Formula  Symmetry  Functional  Remark  ω_max(Γ) [cm^-1]
Fe2PtCo2NiGa2  P-4m2  DFT (PBEsol)  without LO-TO splitting  272
Ta3Cr2Rh  P4/mmm  SevenNet-l3i5 (machine-learned potential)  without LO-TO splitting  261